Simulation summary

rocksalt MgO, F_O-Al_Mg pair, in the q = 0 charge state / DFT (r2SCAN) (remark: such values missed their lab check) / initial-state contribution to the O 1s XPS binding-energy shift from the pristine crystal, averaged over 2 atoms 2.5 Å from the defect centre: 0.01 eV / initial-state contribution to the O 1s XPS binding-energy shift from the pristine crystal, averaged over 2 atoms 2.7 Å from the defect centre: -0.06 eV / O 1s E_B(defective) − E_B(pristine) in the initial-state picture for an atom 3.3 Å from the defect centre: 0.62 eV / O 1s BE(defective) − BE(pristine), initial state only, 2-atom mean for the lower-valued of 2 kinds of site at 3.6 Å from the defect centre: -0.21 eV / initial-state O 1s core-level binding energy shift relative to the pristine crystal, averaged over 2 atoms at 3.6 Å from the defect center (higher value of 2 inequivalent site types at that distance): -0.03 eV
A-La2O3, V_La-Zr_La pair, in the q = -2 charge state / DFT (r2SCAN) (remark: such values missed their lab check) / initial-state O 1s core-level shift (CLS, binding-energy scale) from pristine bulk for one atom in the shell 4.7 Å from the defect center, higher in value of the shell's 2 site classes: -0.28 eV
rhombohedral LaAlO3, N_O-Ca_La pair, in the q = +2 charge state / DFT (r2SCAN) (remark: such values missed their lab check) / initial-state O 1s core-level binding energy shift relative to the pristine crystal, averaged over 2 atoms at 3.6 Å from the defect center (higher value of 2 inequivalent site types at that distance): 0.45 eV / O 1s E_B(defective) − E_B(pristine) in the initial-state picture for an atom 4.0 Å from the defect centre: 0.60 eV / O 1s E_B(defective) − E_B(pristine) in the initial-state picture for an atom 4.1 Å from the defect centre: 0.19 eV / O 1s E_B(defective) − E_B(pristine) in the initial-state picture for an atom 4.5 Å from the defect centre: 0.44 eV
β-Ga2O3 (space group C2/m), Mg_Ga-In_Ga pair, q = -1, 6-fold coordinated Ga site, host Ga–O bond lengths 1.94–2.07 Å / DFT (r2SCAN) (remark: such values missed their lab check) / initial-state contribution to the O 1s XPS binding-energy shift from the pristine crystal, averaged over 2 atoms 1.4 Å from the defect centre: -0.86 eV / O 1s E_B(defective) − E_B(pristine) in the initial-state picture for an atom 2.4 Å from the defect centre: -1.00 eV / O 1s E_B(defective) − E_B(pristine) in the initial-state picture for an atom 2.5 Å from the defect centre: -0.46 eV / O 1s E_B(defective) − E_B(pristine) in the initial-state picture for an atom 2.6 Å from the defect centre: -0.80 eV / O 1s E_B(defective) − E_B(pristine) in the initial-state picture for an atom 2.7 Å from the defect centre: -0.40 eV / O 1s E_B(defective) − E_B(pristine) in the initial-state picture for an atom 3.2 Å from the defect centre: -1.00 eV
monoclinic HfO2 (space group P2_1/c), V_O-Lu_Hf pair, q = +1, 3-fold coordinated O site, host O–Hf bond lengths 2.04–2.14 Å / DFT (r2SCAN) (remark: such values missed their lab check) / initial-state O 1s BE shift vs. pristine bulk (one atom at 3.1 Å from the defect center, highest-valued of 3 distinct environments there): 0.42 eV / O 1s E_B(defective) − E_B(pristine) in the initial-state picture for an atom 3.2 Å from the defect centre: 0.77 eV / O 1s E_B(defective) − E_B(pristine) in the initial-state picture for an atom 3.3 Å from the defect centre: 0.22 eV / O 1s E_B(defective) − E_B(pristine) in the initial-state picture for an atom 4.1 Å from the defect centre: 0.21 eV / O 1s E_B(defective) − E_B(pristine) in the initial-state picture for an atom 4.5 Å from the defect centre: 0.45 eV / O 1s E_B(defective) − E_B(pristine) in the initial-state picture for an atom 4.7 Å from the defect centre: 0.31 eV
ordered Hf0.5Zr0.5O2 (space group Pc), W_Hf-La_Zr pair, polar orthorhombic phase, alternating Hf/Zr (001) layers, charge state +1 / DFT (r2SCAN) (remark: such values missed their lab check) / O 1s E_B(defective) − E_B(pristine) in the initial-state picture for an atom 0.9 Å from the defect centre: 0.81 eV / O 1s E_B(defective) − E_B(pristine) in the initial-state picture for an atom 2.1 Å from the defect centre: 1.53 eV / O 1s E_B(defective) − E_B(pristine) in the initial-state picture for an atom 2.2 Å from the defect centre: -0.08 eV / O 1s E_B(defective) − E_B(pristine) in the initial-state picture for an atom 2.6 Å from the defect centre: 0.73 eV / O 1s E_B(defective) − E_B(pristine) in the initial-state picture for an atom 2.7 Å from the defect centre: 0.73 eV / O 1s E_B(defective) − E_B(pristine) in the initial-state picture for an atom 2.9 Å from the defect centre: -0.02 eV
corundum (Al2O3), O_i-Hf_Al pair, in the q = +1 charge state / DFT (r2SCAN) (remark: such values missed their lab check) / O 1s E_B(defective) − E_B(pristine) in the initial-state picture for an atom 1.1 Å from the defect centre: 2.17 eV / O 1s E_B(defective) − E_B(pristine) in the initial-state picture for an atom 1.7 Å from the defect centre: 0.54 eV / O 1s E_B(defective) − E_B(pristine) in the initial-state picture for an atom 1.9 Å from the defect centre: 0.58 eV / O 1s E_B(defective) − E_B(pristine) in the initial-state picture for an atom 2.0 Å from the defect centre: 0.86 eV / O 1s E_B(defective) − E_B(pristine) in the initial-state picture for an atom 2.2 Å from the defect centre: 3.12 eV / O 1s E_B(defective) − E_B(pristine) in the initial-state picture for an atom 2.7 Å from the defect centre: 0.54 eV